Computed values

formula & symmetry & case & functional & shortest interatomic distance from Al in the bulk crystal (charge state -1) [angstrom] & q_Löwdin(Al), bulk, defect charge -1 [e] \\
\hline
SiC & #186 & Al replacing Si at the C-core Frank partial of vacancy type, polytype 4H, Burgers vector b = 1/4[0001], line sense ⟨11-20⟩, fault lying in (0001), best core structure located, defects 12.3 Å apart along the core & r²SCAN & 1.97 & 0.83 \\